Calculated properties

Zr2ZnN [P63/mmc], B substituting for N, 25% B by DFT-r2SCAN => lattice constant a 3.306 angstrom, c-axis length 14.14 angstrom, mean dopant-site bond length (CN = 6) 2.345 angstrom, volume change per atom 2.641 %